First-principles data

Compound	System	Theory	Remark	Result
Pt(MeCp)Me3 adsorbed on amorphous InGaZnO4 with 6.9 OH per nm²	coverage 0.86 per nm², intact	HSE06-D3//r2SCAN+rVV10	not checked against measurements; one small patch, and a learned potential made the glass; the surface is metastable, as it has a lower form	adsorption energy (negative if bound) -1.06 eV
cyclo[C(CH2CH3)(SiH3)CHCHCHCH] adsorbed on Si-terminated IrSi(011) (axes b < a < c)	-	r2SCAN+rVV10//rev-vdW-DF2	the same calculation in rev-vdW-DF2 missed its lab check	adsorption energy (negative if bound) -2.11 eV; formation energy (against CH4(g), SiH4(g) and H2(g)) 6.06 eV
NH₃ on TiN(111) with the next N layer replaced by a full layer of F	coverage 1.08 per nm², intact	vdW-DF2	not checked against measurements; an idealized termination	adsorption energy (negative if bound) -0.15 eV
RuCp2 adsorbed on α-cristobalite SiO2(101) with 4.9 Si-CH3 per nm²	coverage 0.61 per nm², intact	rev-vdW-DF2//r2SCAN+rVV10	not checked against measurements	adsorption energy (negative if bound) -0.47 eV
Hf(NMe2)4 adsorbed on fluorinated wurtzite ZnO(10-10), with 11.9 F per nm²	coverage 0.50 per nm², intact	rev-vdW-DF2//r2SCAN+rVV10	not checked against measurements; the surface is metastable, as it has a lower form; a bond of the surface opens	adsorption energy (negative if bound) -2.50 eV
HfBr₄/HfSi(210) (Si termination, lattice parameters b < c < a)	-	optB88-vdW//rev-vdW-DF2	the same calculation in rev-vdW-DF2 missed its lab check	adsorption energy (negative if bound) -2.81 eV; formation energy (against Hf(s), HBr(g) and H2(g)) -8.61 eV
acetylacetone (enol) adsorbed on bare Ge(100), with buckled dimers (p(2×2))	coverage 0.78 per nm², intact	HSE06-D3//r2SCAN+rVV10	the same calculation in r2SCAN+rVV10 missed its lab check	adsorption energy (negative if bound) -1.27 eV
Hf(OiPr)4 adsorbed on Si(100)-(2×1), with one H on each dimer atom	coverage 0.42 per nm², intact	r2SCAN+rVV10	not checked against measurements; counts from the monomer, though the vapour can be largely dimers	adsorption energy (negative if bound) -0.75 eV
HF adsorbed on Si/Ti-terminated Ti5Si3(0001)	-	r2SCAN+rVV10//rev-vdW-DF2	the same calculation in rev-vdW-DF2 missed its lab check; run without spin, with rev-vdW-DF2's change with spin added; the program warned about an electronic state	adsorption energy (negative if bound) -0.64 eV
HNEtMe adsorbed on fluorinated monoclinic HfO2(-111), with 18.3 F per nm²	coverage 0.76 per nm², intact	rev-vdW-DF2//r2SCAN+rVV10	not checked against measurements; the surface is metastable, as it has a lower form; a bond of the surface opens	adsorption energy (negative if bound) -1.41 eV
N₂H₄ on an otherwise clean Ru(0001) surface	coverage 0.99 per nm², intact	vdW-DF2	the same calculation in r2SCAN+rVV10 missed its lab check	adsorption energy (negative if bound) -1.16 eV
MoOBr₂* on Si-terminated t-MoSi₂(112)	-	RPBE//rev-vdW-DF2	the same calculation in rev-vdW-DF2 missed its lab check; some starts fell apart, so it may be short-lived	adsorption energy (negative if bound) -2.73 eV; formation energy (against Mo(s), HBr(g), H2O(g) and H2(g)) -2.32 eV
WCl₆ on an otherwise clean Cu(111) surface	coverage 1.14 per nm², intact	vdW-DF2	the same calculation in r2SCAN+rVV10 missed its lab check	adsorption energy (negative if bound) -1.46 eV
AlEt3 adsorbed on fluorinated monoclinic ZrO2(-111), with 18.0 F per nm²	coverage 0.75 per nm², intact	r2SCAN+rVV10	not checked against measurements; partly dissociated, with a bond stretched by over 18%; counts from the monomer, though the vapour can be largely dimers; the surface is metastable, as it has a lower form; a bond of the surface opens	adsorption energy (negative if bound) -1.28 eV
HCN(ads) on Rh(211)	-	optB88-vdW//rev-vdW-DF2	the same calculation in rev-vdW-DF2 missed its lab check	adsorption energy (negative if bound) -2.06 eV; formation energy (against CH4(g), NH3(g) and H2(g)) 1.04 eV
Cl₂ on amorphous Si₃N₄ bearing NH₂ and NH at 4.3 and 4.3 per nm², respectively	coverage 0.86 per nm², intact	HSE06-D3//r2SCAN+rVV10	not checked against measurements; one small patch, and a learned potential made the glass; the surface is metastable, as it has a lower form	adsorption energy (negative if bound) -0.92 eV
tBuNH2 adsorbed on Si0.5Ge0.5(100)-(2×1), with one H on each dimer atom	coverage 0.82 per nm², intact	rev-vdW-DF2//r2SCAN+rVV10	not checked against measurements; one random arrangement of the alloy	adsorption energy (negative if bound) -0.33 eV
P(NMe2)3 adsorbed on hydroxylated α-Al2O3(0001), with 15.3 bridging OH per nm²	coverage 0.73 per nm², intact	RPBE-D3//r2SCAN+rVV10	not checked against measurements	adsorption energy (negative if bound) -0.87 eV
hydroxylated bixbyite Y₂O₃(111) (3.1 bridging OH per nm²) with adsorbed HCl	coverage 0.52 per nm², intact	r2SCAN+rVV10	not checked against measurements; at best metastable, as a reacted form is lower in r2SCAN+rVV10	adsorption energy (negative if bound) -0.36 eV
PH₃ on the Ru/Si-terminated CsCl-type RuSi(110) surface	-	r2SCAN+rVV10//rev-vdW-DF2	the same calculation in rev-vdW-DF2 missed its lab check; some starts fell apart, so it may be short-lived	adsorption energy (negative if bound) -1.62 eV
Al(C₂H₅)₂F on the Al-terminated (100) surface of RuAl	-	RPBE//rev-vdW-DF2	the same calculation in rev-vdW-DF2 missed its lab check	adsorption energy (negative if bound) -1.01 eV; formation energy (against Al(s), CH4(g), HF(g) and H2(g)) 0.92 eV
adsorbed SiH₃N(C(CH₃)(NCH₃))(CH₃) on δ-Ni₂Si(100) (Ni termination, lattice parameters b < a < c)	-	optB88-vdW//rev-vdW-DF2	the same calculation in rev-vdW-DF2 missed its lab check; some starts fell apart, so it may be short-lived	adsorption energy (negative if bound) -2.73 eV; formation energy (against CH4(g), NH3(g), SiH4(g) and H2(g)) 1.44 eV
Rh(CH₂CHCH₂)(CO)₂ on the Al/Rh-terminated (110) surface of RhAl	-	optB88-vdW//rev-vdW-DF2	the same calculation in rev-vdW-DF2 missed its lab check	adsorption energy (negative if bound) -2.89 eV; formation energy (against Rh(s), CH4(g), H2O(g) and H2(g)) 4.55 eV
H₂O adsorbed on the TiSi₂ (131) facet terminated by silicon and titanium (C54 structure, a axis shortest, c axis longest)	-	RPBE//rev-vdW-DF2	the same calculation in rev-vdW-DF2 missed its lab check	adsorption energy (negative if bound) -0.74 eV